r2SCAN meta-GGA run on Sn3SeS5 [P3m1] finished: hole effective mass (harmonic mean over directions) = 0.569 mₑ